DFT results

compound & space group & case & functional & remark & result \\
\hline
H4 Mg1 Na2 & I4/mmm & - & AM05 & doubtful & conduction-band effective mass 0.45 m_0 \\
Co2 Si3 V1 & R3m & +1.5% [0001] uniaxial strain & r2SCAN & - & lattice constant a 3.729 Å; lattice constant c 19.35 Å; calculated density 5.411 g cm⁻³; average nearest-neighbor distance 2.308 Å; minimum first-shell coordination distance d$_{min}$ of Si 2.308 Å; longest Si–neighbour distance in the first coordination sphere 2.758 Å \\
MnZn & P4/mmm & spins up-up-down & r2SCAN & doubtful & energy difference ΔE with respect to the FM-initialised solution 106.1 meV per Mn atom \\
As1 Mg1 Rb1 & P4/nmm & - & HSE06 & - & atomic volume 28.8 Å³ per atom \\
Hf2 S7 Se1 Zr2 & Cm & - & MACE-MPA-0 (machine-learned potential) & - & ΔE$_{f}$ -1.51 eV per atom \\
N8 Sc3 Ti5 & R$\bar{3}$m & -1% [1$\bar{1}$00] uniaxial strain & MACE-MPA-0 (machine-learned potential) & - & atomic volume 10.2 Å³ per atom \\
Ni8N & Fm-3m & - & LDA & - & calculated energy band gap 0.00 eV \\
Al1 Co5 & P$\bar{6}$2m & under biaxial strain of -1% in the (0001) plane & PBEsol & - & lattice constant a 4.251 Å; lattice constant c 4.046 Å; calculated density 8.436 g cm⁻³; average nearest-neighbor distance 2.444 Å; minimum first-shell coordination distance d$_{min}$ of Al 2.454 Å; longest Al–neighbour distance in the first coordination sphere 2.484 Å \\